Crystal; Case; Theory; Remark; O 1s binding energy shift in the initial-state approximation, relative to the O mean in the pristine film [eV]; Initial-state O 1s core-level binding energy shift relative to the same atom in the defect-free structure [eV]
a-InGaZnO (In:Ga:Zn = 1:3:2); "O atom (bonded to 2 In and 2 Ga; 3.33 Å from the defect) at an O vacancy (charge +2; the missing O was bonded to 1 In and 2 Ga; nearest metals In at 2.2 Å, Ga at 2.4 Å, Ga at 2.8 Å, Ga at 2.9 Å and Zn at 3.0 Å)"; r²SCAN; "not checked against measurements; a learned potential made the glass; without the cell's charged background, about 0.2 eV higher per unit of positive charge; with the core hole its sign may differ"; 0.59; 0.38
amorphous In-Ga oxide (In:Ga = 2:1); "O atom (bonded to 1 In and 2 Ga; 3.85 Å from the defect) at an O vacancy holding two H (charge 0; as two H on metals; the missing O was bonded to 4 In; nearest metals In at 2.2 Å, In at 2.2 Å, In at 2.3 Å, In at 2.4 Å and Ga at 3.7 Å)"; r²SCAN; "not checked against measurements; a learned potential made the glass; with the core hole its sign may differ"; -0.19; 0.05
a-InGaZnO (In:Ga:Zn = 3:2:1); "O atom (bonded to 4 In; 2.88 Å from the defect) at an O vacancy holding one H (charge -1; as H on metal; the missing O was bonded to 3 In; nearest metals In at 1.9 Å, In at 2.0 Å, In at 2.4 Å, In at 3.0 Å and Ga at 3.5 Å)"; r²SCAN; "not checked against measurements; a learned potential made the glass; metals trap two of the electrons, and in HSE06 such forms are almost never as stable as charge +1; without the cell's charged background, about 0.2 eV higher per unit of positive charge; with the core hole its sign may differ"; 0.33; 0.05
amorphous gallium zinc oxide with an atomic Ga:Zn ratio of 1:1; "O atom (bonded to 2 Ga and 2 Zn; 3.35 Å from the defect) at an O vacancy (charge 0; the missing O was bonded to 2 Ga and 1 Zn; nearest metals Ga at 1.4 Å, Zn at 1.8 Å, Ga at 2.0 Å, Zn at 3.1 Å and Zn at 3.2 Å)"; r²SCAN; "not checked against measurements; a learned potential made the glass; with the core hole its sign may differ"; -0.38; -0.18
amorphous indium zinc oxide with an atomic In:Zn ratio of 2:1; "O atom (neighbours Zn at 2.04 Å (which has 4 O), In at 2.07 Å (5 O), In at 2.11 Å (5 O), Zn at 2.15 Å (4 O); 3.03 Å from the defect) at interstitial H (charge -1; as H on metal; nearest metals Zn at 1.6 Å, Zn at 2.4 Å, In at 2.7 Å, In at 3.3 Å and In at 3.4 Å)"; r²SCAN; "not checked against measurements; a learned potential made the glass; usually not the lowest form at this charge; without the cell's charged background, about 0.2 eV higher per unit of positive charge; with the core hole its sign may differ"; 0.35; -0.38
amorphous In-Ga-Zn oxide (In:Ga:Zn = 2:3:1); "O atom (of a hydroxyl; neighbours Ga at 1.87 Å (which has 4 O), In at 2.26 Å (5 O), In at 2.45 Å (5 O); H at 1.032 Å; 1.03 Å from the defect) at interstitial H (charge -1; as a hydroxyl; nearest metals Ga at 2.3 Å, Ga at 2.4 Å, In at 2.7 Å, In at 2.8 Å and In at 3.0 Å)"; r²SCAN; "not checked against measurements; a learned potential made the glass; metals trap two of the electrons, and in HSE06 such forms are almost never as stable as charge +1; includes a lasting rearrangement of the glass; without the cell's charged background, about 0.2 eV higher per unit of positive charge; with the core hole its sign may differ"; 0.89; 1.03
amorphous gallium zinc oxide with an atomic Ga:Zn ratio of 5:1; "O atom (bonded to 3 Ga; 3.47 Å from the defect) at an O vacancy holding one H (charge +1; as H on metal; the missing O was bonded to 3 Ga; nearest metals Ga at 1.7 Å, Ga at 2.7 Å, Ga at 2.8 Å, Ga at 3.1 Å and Ga at 3.4 Å)"; r²SCAN; "not checked against measurements; a learned potential made the glass; without the cell's charged background, about 0.2 eV higher per unit of positive charge; with the core hole its sign may differ"; 0.00; -0.03
amorphous gallium zinc oxide with an atomic Ga:Zn ratio of 1:2; "O atom (bonded to 1 Ga and 3 Zn; 3.56 Å from the defect) at an O vacancy holding one H (charge +1; as H on metal; the missing O was bonded to 1 Ga and 3 Zn; nearest metals Ga at 1.9 Å, Zn at 2.0 Å, Zn at 2.5 Å, Zn at 2.6 Å and Zn at 3.5 Å)"; r²SCAN; "not checked against measurements; a learned potential made the glass; without the cell's charged background, about 0.2 eV higher per unit of positive charge; with the core hole its sign may differ"; 0.15; -0.04
amorphous In-Zn oxide (In:Zn = 1:1); "O atom (bonded to 3 In; 3.14 Å from the defect) at an O vacancy (charge +2; the missing O was bonded to 2 In and 2 Zn; nearest metals In at 2.1 Å, In at 2.2 Å, Zn at 2.4 Å, Zn at 2.7 Å and Zn at 3.3 Å)"; r²SCAN; "not checked against measurements; a learned potential made the glass; without the cell's charged background, about 0.2 eV higher per unit of positive charge; with the core hole its sign may differ"; -0.08; 0.38
amorphous indium zinc oxide with an atomic In:Zn ratio of 1:5; "O atom (bonded to 2 In and 2 Zn; 2.95 Å from the defect) at interstitial H (charge -1; as a hydroxyl; nearest metals Zn at 2.5 Å, Zn at 2.5 Å, Zn at 2.6 Å, Zn at 2.7 Å and In at 2.9 Å)"; r²SCAN; "not checked against measurements; a learned potential made the glass; it may ionize in a larger cell; metals trap two of the electrons, and in HSE06 such forms are almost never as stable as charge +1; includes a lasting rearrangement of the glass; without the cell's charged background, about 0.2 eV higher per unit of positive charge; with the core hole its sign may differ"; 0.12; -0.06
a-InGaZnO (In:Ga:Zn = 5:1:6); "O atom (bonded to 1 In and 3 Zn; to 1 In and 2 Zn without the defect; 3.15 Å from the defect) at an O vacancy holding one H (charge -1; as H on metal; the missing O was bonded to 2 In and 2 Zn; nearest metals Zn at 1.8 Å, In at 1.9 Å, In at 1.9 Å, Zn at 2.5 Å and Zn at 3.1 Å)"; r²SCAN; "not checked against measurements; a learned potential made the glass; the structure isn't a minimum in HSE06; metals trap two of the electrons, and in HSE06 such forms are almost never as stable as charge +1; without the cell's charged background, about 0.2 eV higher per unit of positive charge; with the core hole its sign may differ"; 0.20; -0.04
a-InGaZnO (In:Ga:Zn = 1:3:6); "O atom (bonded to 1 In and 3 Zn; 2.61 Å from the defect) at an O vacancy (charge 0; the missing O was bonded to 1 Ga and 3 Zn; nearest metals Zn at 1.4 Å, Ga at 1.6 Å, Zn at 2.4 Å, Zn at 2.6 Å and Zn at 3.3 Å)"; r²SCAN; "not checked against measurements; a learned potential made the glass; includes a lasting rearrangement of the glass; with the core hole its sign may differ"; -0.07; 0.26
amorphous indium gallium oxide with an atomic In:Ga ratio of 1:2; "O atom (bonded to 2 In and 1 Ga; to 2 In and 2 Ga without the defect; 3.68 Å from the defect) at interstitial H (charge -1; as a hydroxyl; nearest metals Ga at 2.5 Å, Ga at 2.6 Å, In at 2.8 Å, In at 3.0 Å and In at 3.1 Å)"; r²SCAN; "not checked against measurements; a learned potential made the glass; metals trap two of the electrons, and in HSE06 such forms are almost never as stable as charge +1; includes a lasting rearrangement of the glass; without the cell's charged background, about 0.2 eV higher per unit of positive charge; with the core hole its sign may differ"; -0.56; -0.91
a-InGaZnO (In:Ga:Zn = 4:1:1); "O atom (bonded to 2 In and 1 Ga; to 3 In and 1 Ga without the defect; 2.90 Å from the defect) at an O vacancy holding one H (charge +1; as H on metal; the missing O was bonded to 3 In; nearest metals In at 2.1 Å, In at 2.2 Å, In at 2.2 Å, In at 3.0 Å and In at 3.5 Å)"; r²SCAN; "not checked against measurements; a learned potential made the glass; without the cell's charged background, about 0.2 eV higher per unit of positive charge; with the core hole its sign may differ"; 0.59; 0.08
amorphous indium gallium oxide with an atomic In:Ga ratio of 1:5; "O atom (bonded to 3 Ga; 3.31 Å from the defect) at an O vacancy (charge 0; the missing O was bonded to 1 In and 2 Ga; nearest metals Ga at 1.4 Å, In at 1.7 Å, Ga at 2.6 Å, Ga at 3.5 Å and Ga at 3.5 Å)"; r²SCAN; "not checked against measurements; a learned potential made the glass; includes a lasting rearrangement of the glass; with the core hole its sign may differ"; 0.27; 0.35
a-InGaZnO (In:Ga:Zn = 1:1:4); "O atom (bonded to 2 In and 1 Ga; 3.22 Å from the defect) at an O vacancy (charge 0; the missing O was bonded to 1 In and 3 Zn; nearest metals Zn at 1.5 Å, Zn at 1.6 Å, Zn at 1.6 Å, In at 2.4 Å and Zn at 3.6 Å)"; r²SCAN; "not checked against measurements; a learned potential made the glass; with the core hole its sign may differ"; -0.30; 0.11